Computed values

We ran r2SCAN on Cu$_{8}$Ge [I4/mmm, No. 139] (at 20 GPa) and found that its density of states within about 0.2 eV of the Fermi level is 0.256 states/eV per atom.
We ran r2SCAN on ZrAgAl [P-62m, No. 189] (using the ZrPtAl cell parameters) (remark: doubtful: it relaxed to a cell whose proportions differ from the given one's by over 8%) and found that its density of states within about 0.2 eV of the Fermi level is 0.449 states/eV per atom, its shear modulus (Hill average) is 58.13 GPa, its Young's modulus (Hill average) is 154.8 GPa, its elastic constant C11 is 217.2 GPa, its elastic constant C12 is 97.49 GPa and its elastic constant C13 is 141.2 GPa.
When MgLa$_{2}$Co$_{2}$ [Cmmm, No. 65] (under uniaxial strain of +2.4% in the [001] direction) is calculated with r2SCAN, the density of states within about 0.2 eV of the Fermi level is 0.726 states/eV per atom, the spin polarisation near the Fermi level is -22.39 % and the largest spin moment on one atom is 1.364 μB.
When TaPt2Pd [Pmmn] is calculated with LDA, the density of states within about 0.2 eV of the Fermi level is 0.442 states/eV per atom.
When HfNb4 [C2/m] is calculated with PBEsol, the density of states within about 0.2 eV of the Fermi level is 1.438 states/eV per atom, the shear modulus (Hill average) is 34.24 GPa, the Young's modulus (Hill average) is 96.00 GPa, the Poisson's ratio (Hill average) is 0.402, the longitudinal speed of sound in a polycrystal is 4.560 km/s and the transverse speed of sound in a polycrystal is 1.847 km/s.
When ZrS [P63/mmc] is calculated with GFN1-xTB (tight binding) (remark: doubtful: it relaxed to a cell whose proportions differ from the given one's by over 8%), the density of states within about 0.2 eV of the Fermi level is 4.208 states/eV per atom, the mean Fermi velocity is 0.639 10⁵ m/s, the shear modulus (Hill average) is 15.84 GPa, the Young's modulus (Hill average) is 43.14 GPa, the energy relative to the P4/nmm structure is -27.47 meV/atom and the Poisson's ratio (Hill average) is 0.362.
When Sc$_{2}$Co$_{2}$Al [Immm, No. 71] is calculated with PBEsol, the density of states within about 0.2 eV of the Fermi level is 0.808 states/eV per atom, the shear modulus (Hill average) is 41.73 GPa, the Young's modulus (Hill average) is 112.7 GPa, the Poisson's ratio (Hill average) is 0.350, the longitudinal speed of sound in a polycrystal is 5.965 km/s and the transverse speed of sound in a polycrystal is 2.867 km/s.
We ran PBEsol on Ta$_{3}$Ru$_{3}$GeSi$_{2}$ [P-62m, No. 189] (using the Hf$_{3}$Ru$_{3}$GeSi$_{2}$ cell parameters) and found that its density of states within about 0.2 eV of the Fermi level is 0.973 states/eV per atom.
When PtIr$_{2}$Ge$_{4}$ [R-3m, No. 166] is calculated with r2SCAN, the density of states within about 0.2 eV of the Fermi level is 0.337 states/eV per atom.
When Ti$_{2}$VAu [Ama2, No. 40] is calculated with TPSS, the density of states within about 0.2 eV of the Fermi level is 0.828 states/eV per atom.
When SrHg$_{2}$Ga$_{2}$ [P4/nmm, No. 129] is calculated with BEEF-vdW (remark: doubtful), the density of states within about 0.2 eV of the Fermi level is 0.355 states/eV per atom.
When NiSiP2 [P-4m2] (-0.5% biaxial strain in the (001) plane) is calculated with PBEsol, the density of states within about 0.2 eV of the Fermi level is 0.378 states/eV per atom, the mean Fermi velocity is 5.222 10⁵ m/s, the energy relative to the unstrained cell is 0.235 meV/atom and the mean in-plane stress, positive in tension is -0.598 GPa.